Zr<sub>3</sub>RhIr<sub>2</sub>In<sub>3</sub> [No. 189]
functional: r2SCAN meta-GGA
E<sub>f</sub>: -0.76 eV per atom

Ca2InO(OH)3 [R3m], gap: HSE06, wavelength: 589, thickness: 500
functional: r2SCAN with independent particles and HSE06's gap, where absorption reaches 1 per μm
remark: by direct transitions alone, 0.56 eV above the indirect gap
photon energy at α = 1 × 10⁴ cm⁻¹: 2.09 eV

Li5Si2B12 [P21/m]
functional: time-dependent LDA
energy loss at the strongest EEL peak by time-dependent density functional theory: 18.8 eV

Cu<sub>3</sub>CdFeGaTa<sub>2</sub>O<sub>12</sub> [No. 2]
functional: r2SCAN+U
remark: the magnetic order is undecided
maximum on-site magnetic moment: 4.03 Bohr magnetons
saturation magnetization: 0.11 T
min(E<sub>non</sub>-FM) − E<sub>FM</sub>: -22 meV per magnetic atom